Q: What does PBEsol give for the (010) surface plane of ordered Hf₀.₅Ti₀.₅Si₂ (space group Amm2) (slab thickness = 7.2 Å)?
A: The electronic DOS in a window of about ±0.2 eV centered on the Fermi energy is 0.662 states/eV per atom.

Task: estimate the PET-OMAD-S (machine-learned potential) result for the (010) surface plane of Cd₂SnO₄ (space group Pbam) (slab thickness = 9.9 Å).
Answer: surface energy σ 0.9 J/m2

Q: What does PBEsol give for PbCd₅SeS₄Te (space group Cm)?
A: The atomic volume is 28 Å³/atom.

Q: What does LDA give for TiCoSi (space group P-62m)?
A: The electronic DOS in a window of about ±0.2 eV centered on the Fermi energy is 0.732 states/eV per atom.

Q: What does r2SCAN give for the (100) surface plane of InAl₂Sb₃ (space group I4̄m2) (slab thickness = 6.7 Å)?
A: The surface energy σ is 0.6 J/m2.

Q: What does rVV10 give for neutral Hᵢ in trigonal Se (space group P3₁21) (biaxially strained by +3% in the (0001) plane, cell of 27 atoms)?
A: The largest atomic shift in the host crystal is 0.502 Å.

Q: What does LDA give for the (0001) surface plane of trigonal Te (slab thickness = 4.0 Å)?
A: The workfunction is 4.3 eV.
As measured, Te (A8, P3121) has a work function of 4.76 eV (photoelectric).

Task: estimate the revPBE result for a slab cut parallel to the (001) plane of Ba₂IrO₄ (≈13-Å-thick layer, indices in the ordered crystal's lattice basis).
Answer: workfunction 1.1 eV

Task: estimate the PW91 result for the (101̄1) surface plane of T2-MgAl₂C₂ (slab thickness = 7.9 Å).
Answer: E_vac − E_VBM 3.6 eV

Q: What does TPSS give for the (001) surface plane of NaCl-type LuN (slab thickness = 7.0 Å)?
A: The E_vac − E_VBM is 3.2 eV.

Q: What does PBE give for the (112̄0) surface plane of α-Ti (slab thickness = 10.3 Å) (remark: doubtful)?
A: The electronic DOS in a window of about ±0.2 eV centered on the Fermi energy is 1.168 states/eV per atom.

Q: What does rev-vdW-DF2 give for the (100) surface of SrSi (space group Cmcm) (7.1 Å film)?
A: The electronic DOS in a window of about ±0.2 eV centered on the Fermi energy is 0.733 states/eV per atom.